With ωB97M(2)//PBE0-D3(BJ), we obtain for the gas-phase reaction Sc(OEt)3 → Sc(OH)(OEt)2 + C2H4 (remark: not checked against measurements) a molar enthalpy of reaction, Δ_rH_m, at 298 K of 61.5 kJ/mol.
With r2SCAN-D4//PBE0-D3(BJ), we obtain for the gas-phase reaction TiCl4 + H2O → TiCl3(OH) + HCl (remark: not checked against measurements) a molar enthalpy of reaction, Δ_rH_m, at 298 K of 11.7 kJ/mol.
Calculations on the gas-phase reaction Ru(CO)4 → Ru(CO)3 + CO with r2SCAN+rVV10//PBE0-D3(BJ) (remark: not checked against measurements) yield a 298 K enthalpy of reaction of 186.3 kJ/mol.
Calculations on the gas-phase reaction TeH(SMe) → Te + MeSH with r2SCAN-D4//PBE0-D3(BJ) (remark: not checked against measurements; spin-orbit coupling is treated only roughly) yield a molar enthalpy of reaction, Δ_rH_m, at 298 K of 124.6 kJ/mol.
Calculations on the gas-phase reaction CH3C(O)OH + Si(OCH3)(OSiH3)3 → Si(OH)(OSiH3)3 + CH3OC(CH3)O (second reactant: a molecular model of a methoxy group; surface modeled: silica) with ωB97M-V//ωB97X-D3(BJ) (remark: not checked against measurements) yield a H(products) − H(reactants) at 298 K of -10.7 kJ/mol, a reaction Gibbs energy ΔrG at 100 °C and 1 bar of -11.4 kJ/mol, a reaction Gibbs energy ΔrG at 200 °C and 1 bar of -12.2 kJ/mol, a reaction Gibbs energy ΔrG at 300 °C and 1 bar of -13.2 kJ/mol and a reaction Gibbs energy ΔrG at 400 °C and 1 bar of -14.4 kJ/mol.
Calculations on the gas-phase reaction SiI3OCH(CH2N(CH3)2)(CH3) → SiIOCH(CH2N(CH3)2)(CH3) + I2 with rev-vdW-DF2//PBE0-D3(BJ) (remark: not checked against measurements) yield a 298 K enthalpy of reaction of 189.5 kJ/mol.
With PW6B95-D3(BJ)//ωB97X-D3(BJ), we obtain for the reaction CuCl(g) + Si2H6(g) → Cu(SiH3)(g) + SiH3Cl(g) (remark: not checked against measurements) a H(products) − H(reactants) at 298 K of -29.5 kJ/mol.
Calculations on the gas-phase reaction Zr(NEt2)(OMe)3 → Zr(NHEt)(OMe)3 + C2H4 with CCSD(T)//PBE0-D3(BJ) (remark: not checked against measurements) yield a molar enthalpy of reaction, Δ_rH_m, at 298 K of 77.4 kJ/mol.
With ωB97M(2)//PBE0-D3(BJ), we obtain for the gas-phase reaction cyclo[CH(CH3)CH2CH2CH2CH2] → cyclo[CH(CH3)CH2CH2CHCH] + H2 (remark: not checked against measurements) a 298 K enthalpy of reaction of 118.3 kJ/mol.
With ωB97M-V//ωB97X-D3(BJ), we obtain for the metathesis reaction AlF3 + SiCl4 → AlClF2 + SiCl3F in the gas phase (remark: not checked against measurements) a H(products) − H(reactants) at 298 K of -29.5 kJ/mol, a reaction Gibbs energy ΔrG at 100 °C and 1 bar of -37.6 kJ/mol, a reaction Gibbs energy ΔrG at 200 °C and 1 bar of -39.8 kJ/mol, a reaction Gibbs energy ΔrG at 300 °C and 1 bar of -41.9 kJ/mol and a reaction Gibbs energy ΔrG at 400 °C and 1 bar of -44.1 kJ/mol.
Calculations on the metathesis reaction InF3 + Al(CH3)2Cl → InClF2 + Al(CH3)2F in the gas phase with CCSD(T)//ωB97X-D3(BJ) (remark: not checked against measurements) yield a H(products) − H(reactants) at 298 K of -86.8 kJ/mol.
With PW6B95-D3(BJ)//ωB97X-D3(BJ), we obtain for the gas-phase abstraction Ir(acac)(cod) + OH → Ir(CH3C(O)CHC(CH2)O)(cod) + H2O (acac: acetylacetonate, cod: 1,5-cyclooctadiene) (remark: the same calculation in ωB97M-V missed its lab check on transition metals' reaction enthalpies) a H(products) − H(reactants) at 298 K of -100.5 kJ/mol.